Calculated properties

r²SCAN gives Sc4AsTe2S (P2/m) a quadrupole coupling size (S) of 1.32 MHz and a highest NQR line (S) of 0.722 MHz.

r²SCAN predicts that ThMoB4 (Cmmm) has a quadrupole coupling size (Mo) of 1.25 MHz and a highest NQR line (Mo) of 0.375 MHz.

r2SCAN+U gives V2FeCaBa2F14 (C2/c) a quadrupole coupling size (Ca) of 2.65 MHz, a highest NQR line (Ca) of 0.506 MHz, a field gradient Vzz (Fe) of 13.7 ×10²¹ V/m², a field gradient's asymmetry (Fe) of 0.41, a field gradient Vzz (V) of 7.71 ×10²¹ V/m² and a field gradient's asymmetry (V) of 0.57.

r2SCAN+rVV10 predicts that SnPbH2Cl8 (C2/m) has a quadrupole coupling size (H) of 0.113 MHz and a highest NQR line (H) of 0.086 MHz.

r2SCAN+rVV10 predicts that CsNaSb2 (cesium sodium antimonide) (Pnma) has a quadrupole coupling size (Na) of 0.893 MHz and a highest NQR line (Na) of 0.483 MHz.

r²SCAN predicts that Sr2H3Cl (P-3m1) has a quadrupole coupling size (Cl) of 0.213 MHz and a highest NQR line (Cl) of 0.106 MHz.

r²SCAN gives Nb2VS4 (niobium vanadium sulfide) (C2/m) a quadrupole coupling size (V) of 1.33 MHz and a highest NQR line (V) of 0.272 MHz.

r2SCAN+U gives Co2GeF8 (P-1) a quadrupole coupling size (Ge) of 11.3 MHz and a highest NQR line (Ge) of 1.87 MHz.

r2SCAN+rVV10 predicts that C13H13ClN2O (P-1) has a quadrupole coupling size (Cl) of 2.56 MHz and a highest NQR line (Cl) of 1.39 MHz.

r²SCAN gives Sr2Ga7Ge (strontium gallium germanide) (P-4m2) a quadrupole coupling size (Ge) of 46.8 MHz and a highest NQR line (Ge) of 7.79 MHz.

r²SCAN predicts that SrMnCoAs2 (strontium manganese cobalt arsenide) (I-4m2) has a quadrupole coupling size (Mn) of 18.7 MHz, a highest NQR line (Mn) of 5.59 MHz, a field gradient Vzz (Co) of -1.20 ×10²¹ V/m², a field gradient's asymmetry (Co) of 0.24, a quadrupole coupling size (Co) of 12.1 MHz and a highest NQR line (Co) of 2.59 MHz.

r2SCAN+U+rVV10 gives K3Na3MnBr8 (potassium sodium manganese bromide) (R-3m) a quadrupole coupling size (Na) of 0.671 MHz, a highest NQR line (Na) of 0.341 MHz, a field gradient Vzz (Mn) of 0.41 ×10²¹ V/m², a field gradient's asymmetry (Mn) of 0.00, a quadrupole coupling size (Mn) of 3.27 MHz and a highest NQR line (Mn) of 0.982 MHz.

r²SCAN predicts that V2CrRu3 intermetallic (Cmmm) has a quadrupole coupling size (Cr) of 2.14 MHz and a highest NQR line (Cr) of 1.09 MHz.

r²SCAN gives Au2PdAl intermetallic (Cmcm) a quadrupole coupling size (Al) of 5.65 MHz and a highest NQR line (Al) of 1.69 MHz.

r²SCAN gives HfRuP (hafnium ruthenium phosphide) (Pnma) a quadrupole coupling size (Ru) of 48.3 MHz, a highest NQR line (Ru) of 14.5 MHz, a field gradient Vzz (P) of 0.41 ×10²¹ V/m² and a field gradient's asymmetry (P) of 0.92.

r²SCAN predicts that Hf2Co2Pt intermetallic (P4/mbm) has a quadrupole coupling size (Co) of 38.7 MHz and a highest NQR line (Co) of 8.30 MHz.